Crystal & Space group & System & Method & Remark & Result \\
\hline
strontium iron bismuth oxide (SrFeBi$_{2}$O$_{6}$) & No. 146 & +3% [0001] uniaxial strain & PBEsol+U & - & total magnetic moment per atom 0.40 μB per atom \\
intermetallic LaCoPb & No. 129 & - & r2SCAN & doubtful & G$_{Hill}$ 30.88 GPa; polycrystalline Young's modulus (Hill) 78.38 GPa; elastic modulus C$_{11}$ 116.1 GPa; elastic modulus C$_{12}$ 36.34 GPa; elastic modulus C$_{13}$ 26.62 GPa; elastic modulus C$_{33}$ 100.7 GPa \\